| crystal | case | theory | remark | vertical -1-to--2 level measured from the valence band maximum of 4H-SiC [eV] | Franck-Condon shift in the final state of the -1 → -2 charge transition [eV] | vertical -2-to--1 level measured from the valence band maximum of 4H-SiC [eV] | Franck-Condon shift in the final state of the -2 → -1 charge transition [eV] | mass-weighted displacement ΔQ between charge states -1 and -2 [amu^½ Å] |
|---|---|---|---|---|---|---|---|---|
| Si on C's site near the interface of SiO2 on the polar faces of 4H-SiC | 3.0 Å into the 4H-SiC from interface 2, the C face, (000-1), of 4H-SiC against SiO2, at a site bonded to 4 Si | hybrid DFT (HSE06) | one site in one model; a metastable level; this method missed its lab check | 3.52 | 0.51 | 2.47 | 0.54 | 2.2 |